Simulation summary

* orthorhombic LiNa5O3 (Cmme): GGA-PBE volume 13.5 Å3/atom